DFT results

As substituting for Mn (5-fold site) in η-Mn3N2 (space group I4/mmm) (1 in 24) was studied in HSE03, where its net μ<sub>spin</sub> per cell equals 5.022 Bohr magnetons and its largest atomic spin magnetic moment equals 3.885 Bohr magnetons.
Within DFT-PBEsol, a neutral vacant oxygen site (Va<sub>O</sub>) in Zn-kapellasite (H<sub>6</sub>Cu<sub>3</sub>ZnO<sub>6</sub>Cl<sub>2</sub>) (36 atoms/cell) is found to have a net μ<sub>spin</sub> per cell of 4 Bohr magnetons and a largest atomic spin magnetic moment of 0.633 Bohr magnetons.
Within HSE12, Mn substituting for Bi in La2BiSbTe2 (space group P-4m2) (1 in 4) (remark: doubtful) is found to have a net μ<sub>spin</sub> per cell of 6 Bohr magnetons.
Within rVV10, a neutral lead-on-selenium antisite defect (Pb<sub>Se</sub>) in PbMgSSe (space group P-6m2, no. 187) (32 atoms/cell) (remark: doubtful) is found to have a net μ<sub>spin</sub> per cell of 0.105 Bohr magnetons and a largest atomic spin magnetic moment of 0.030 Bohr magnetons.
A neutral zirconium interstitial (Zr<sub>i</sub>) in vacancy-ordered double perovskite ZrCs<sub>2</sub>Cl<sub>6</sub> (36 atoms/cell) was studied in DFT-r2SCAN (remark: doubtful: the moment doesn't fit the electron count, so bands are partly filled on this k-mesh), where its net μ<sub>spin</sub> per cell equals 2.496 Bohr magnetons and its largest atomic spin magnetic moment equals 1.320 Bohr magnetons.
Within DFT (LDA), a neutral copper interstitial (Cu<sub>i</sub>) in CuN<sub>3</sub>C<sub>3</sub>H<sub>4</sub>Cl (space group P-1, no. 2) (24 atoms/cell) is found to have a net μ<sub>spin</sub> per cell of 1 Bohr magnetons and a largest atomic spin magnetic moment of 0.228 Bohr magnetons.
Within DFT-PBEsol, a neutral Zn vacancy in Ba2ZnO2Cl2 (space group C2/m) (28-atom cell) is found to have a net μ<sub>spin</sub> per cell of 2 Bohr magnetons and a largest atomic spin magnetic moment of 0.760 Bohr magnetons.
Lead-site bismuth (Bi<sub>Pb</sub>) (site 7 of 9) in Pb<sub>5</sub>Ge<sub>3</sub>O<sub>11</sub> (space group P3, no. 143) (substituted fraction x = 1/15) was studied in DFT-r2SCAN (remark: doubtful), where its net μ<sub>spin</sub> per cell equals 0.500 Bohr magnetons and its largest atomic spin magnetic moment equals 0.007 Bohr magnetons.
Within AM05, gold-site iron (Fe<sub>Au</sub>) in intermetallic AuAl (space group Pnma, no. 62) (12.5% Fe doping) (remark: doubtful) is found to have a net μ<sub>spin</sub> per cell of 1.309 Bohr magnetons.
Silicon-site indium (In<sub>Si</sub>) in Mg<sub>2</sub>SiO<sub>4</sub> (space group Fddd, no. 70) (substituted fraction x = 1/4) was studied in r²SCAN+rVV10, where its net μ<sub>spin</sub> per cell equals 1 Bohr magnetons and its largest atomic spin magnetic moment equals 0.125 Bohr magnetons.
Tin-site antimony (Sb<sub>Sn</sub>) (next to 6 Se) in SnHfS<sub>2</sub>Se<sub>2</sub> (space group P3m1, no. 156) (substituted fraction x = 1/8) was studied in SOGGA11 (remark: doubtful: the moment doesn't fit the electron count, so bands are partly filled on this k-mesh), where its net μ<sub>spin</sub> per cell equals 0.554 Bohr magnetons and its largest atomic spin magnetic moment equals 0.075 Bohr magnetons.
A neutral V vacancy in KAg2VO4 (space group I-42m) (32-atom cell) was studied in OFR2 (remark: doubtful: the moment doesn't fit the electron count, so bands are partly filled on this k-mesh), where its net μ<sub>spin</sub> per cell equals 3.314 Bohr magnetons and its largest atomic spin magnetic moment equals 0.530 Bohr magnetons.